Calculated properties

Within DFT (r2SCAN), Nb2O8PmY (I-4, no. 82) is found to have a conduction-band effective mass of 3.30 m₀. Within DFT (r2SCAN), RbBiF4 (Pmmn) is found to have a conduction-band effective mass of 1.70 m₀. C7H7ClN2O3 (C2/c, no. 15) was studied in r²SCAN+rVV10, where its conduction-band effective mass equals 6.90 m₀. KO8Os2Rb3 (P-3m1, no. 164) was studied in DFT (r2SCAN), where its conduction-band effective mass equals 11.00 m₀. Within DFT (r2SCAN), GaGd4S9Sb (Aea2, no. 41) is found to have a conduction-band effective mass of 6.30 m₀. Within DFT (r2SCAN), Ca2Na4P4Si (Cc, no. 9) is found to have a conduction-band effective mass of 0.38 m₀. CrO5P (P4/n, no. 85) was studied in r²SCAN+U+rVV10, where its conduction-band effective mass equals 3.40 m₀. Within DFT (r2SCAN), BaGdLiS3 (Cmcm, no. 63) is found to have a conduction-band effective mass of 0.54 m₀. Bi2CoRhTi2 (Pm, no. 6) was studied in DFT (r2SCAN), where its conduction-band effective mass equals 2.60 m₀. Within r²SCAN+rVV10, Ba3P2O (Pbam) is found to have a conduction-band effective mass of 1.10 m₀. Cl2I2K2Mn (C2/m, no. 12) was studied in r²SCAN+U+rVV10, where its conduction-band effective mass equals 2.70 m₀. O11Se3V2 (P2_1/c, no. 14) was studied in DFT (r2SCAN), where its conduction-band effective mass equals 11.00 m₀. Within r²SCAN+rVV10, I2NbO (C2, no. 5) is found to have a conduction-band effective mass of 0.87 m₀. CaCrSi2O6 (Pbca) was studied in r²SCAN+U, where its conduction-band effective mass equals 13.00 m₀. Within r²SCAN+rVV10, Tl4YNp3Se8 (R-3m) is found to have a conduction-band effective mass of 0.95 m₀. Br4Hg2InNa (P1, no. 1) was studied in r²SCAN+rVV10, where its conduction-band effective mass equals 1.10 m₀. Cs2KLuCl6 (Fm-3m) was studied in r²SCAN+rVV10, where its conduction-band effective mass equals 0.67 m₀. Within DFT (r2SCAN), F5ORu2 (P3_121, no. 152) is found to have a conduction-band effective mass of 11.00 m₀. Within r²SCAN+rVV10, Br3InMg (Pnma, no. 62) is found to have a conduction-band effective mass of 0.53 m₀. InS (R3m, no. 160) was studied in DFT (r2SCAN), where its conduction-band effective mass equals 0.36 m₀. In experiments on InS (orthorhombic, Pnnm), the electron mass is 0.4 m_e. FNpSe2Tl (P2_1/m, no. 11) was studied in r²SCAN+rVV10, where its conduction-band effective mass equals 10.00 m₀. B4O7Yb (Pmn2_1, no. 31) was studied in DFT (r2SCAN), where its conduction-band effective mass equals 0.68 m₀. FKO2Se (P2_1/m, no. 11) was studied in DFT (r2SCAN), where its conduction-band effective mass equals 1.20 m₀. La2OsO5 (I4/m) was studied in DFT (r2SCAN), where its conduction-band effective mass equals 1.00 m₀.